Computed values

According to r²SCAN, nitrogen substituting for oxygen in amorphous InGaZnO₄ generated with a cooling rate of 270 K/ps (defect charge state 0, N forming bonds of 1.90 Å with Ga and of 2.16 and 2.21 Å with In) (remark: a learned potential made the glass) has a Bader charge of that N of -1.12 e.